N12 gives Ga3CuSc2 [P3m1] a calculated E_gap of 0.00 eV.
DFT (r2SCAN) gives ordered Rh5Sn0.5Ge2.5 [Pm] (biaxial ε_∥ = -1.5%, (001) plane) a calculated E_gap of 0.00 eV.
TPSSh predicts that SrO2 [Pnma] has a calculated E_gap of 4.04 eV.
r²SCAN+rVV10 predicts that PtSnTiS6 [P3m1] has a calculated E_gap of 0.47 eV.